Simulation summary

According to r2SCAN, NbCo (space group R-3m) has a ρλ product along the least favorable axis of 33.5 ×10⁻¹⁶ Ω m² and a transport spin polarization of 2 %.